Within LDA, a Mn-for-Nb substitution (MnNb) (site 1 of 2) in Nb₃Ni₅Sb₅ [No. 1] (substitution level 1/6) (remark: doubtful: the moment doesn't fit the electron count, so bands are partly filled on this k-mesh) is found to have a net spin moment of the cell of 2.12 μB and a largest spin moment on one atom of 3.297 μB.

A Sn-for-Sc substitution (SnSc) in Sc₆MoO₁₂ [No. 148] (substitution level 1/18) was studied in vdW-DF-C09, where its net spin moment of the cell equals 1 μB and its largest spin moment on one atom equals 0.663 μB.

Within r2SCAN+D3(BJ)-ATM, a N-for-O substitution (NO) (site 2 of 3) in KLaTi₂O₆ [No. 44] (substitution level 1/24) is found to have a net spin moment of the cell of 1 μB and a largest spin moment on one atom of 0.690 μB.

A Ti-for-Ta substitution (TiTa) in GdTaO₄ [No. 13] (25% Ti doping) was studied in GGA-PBEsol, where its net spin moment of the cell equals 27 μB and its largest spin moment on one atom equals 6.848 μB.

Within HISS, an In-for-Sn substitution (InSn) in chalcopyrite CdSnAs₂ (substitution level 1/8) (remark: doubtful) is found to have a net spin moment of the cell of 0.250 μB and a largest spin moment on one atom of 0.027 μB.

A Cu-for-Hf substitution (CuHf) in OII-HfO₂ (substitution level 1/16) was studied in r²SCAN (remark: doubtful), where its net spin moment of the cell equals 1 μB and its largest spin moment on one atom equals 0.923 μB.

Within r²SCAN, a neutral Rh vacancy (VRh) (next to 12 Rh) in FeRh₄ [No. 139] (25-atom supercell) (remark: not the ground state; doubtful) is found to have a net spin moment of the cell of 19.26 μB.

Within r²SCAN, a Re-for-In substitution (ReIn) in hexagonal InGaO₃ (substitution level 1/8) (remark: doubtful: the moment doesn't fit the electron count, so bands are partly filled on this k-mesh) is found to have a net spin moment of the cell of 2.938 μB and a largest spin moment on one atom of 1.745 μB.